1. N_O defect in a-In-Ga-Zn-O with a cation ratio of In:Ga:Zn = 2:3:1, charge +1, as N bonded to an O, with O bonded to Zn at 1.91 Å, In at 2.33 Å, and N bonded to Ga at 1.94 Å, In at 2.23 Å, In at 2.25 Å: r2SCAN (remark: a learned potential made the glass) O–N bond distance 1.502 Å, harmonic frequency of the defect's highest localized mode with the host clamped 798 cm^-1, Bader charge on that O atom -0.89 e, Bader charge on that N atom -0.89 e
2. N dopant at the O site of amorphous In-Zn-O with cation ratio In:Zn = 5:1, charge +1, as N bonded to an O, with O bonded to In at 2.16 Å, In at 2.29 Å, and N bonded to In at 2.14 Å, In at 2.17 Å, In at 2.22 Å: r2SCAN (remark: a learned potential made the glass) O–N bond distance 1.528 Å, harmonic frequency of the defect's highest localized mode with the host clamped 788 cm^-1, Bader charge on that O atom -0.89 e, Bader charge on that N atom -0.91 e
3. N on O's site in amorphous In-Ga oxide (In:Ga = 1:1), charge +1, as N bonded to an O, with O bonded to In at 2.17 Å, In at 2.23 Å, and N bonded to Ga at 1.90 Å, Ga at 2.08 Å, In at 2.13 Å: r2SCAN (remark: a learned potential made the glass) O–N bond distance 1.528 Å, harmonic frequency of the defect's highest localized mode with the host clamped 773 cm^-1, Bader charge on that O atom -0.90 e, Bader charge on that N atom -0.92 e
4. N on O's site in amorphous In-Ga oxide (In:Ga = 3:1), charge +1, as N bonded to an O, with O bonded to Ga at 2.01 Å, In at 2.15 Å, and N bonded to Ga at 1.92 Å, Ga at 2.05 Å, In at 2.22 Å: r2SCAN (remark: a learned potential made the glass) O–N bond distance 1.507 Å, harmonic frequency of the defect's highest localized mode with the host clamped 811 cm^-1, Bader charge on that O atom -0.90 e, Bader charge on that N atom -0.92 e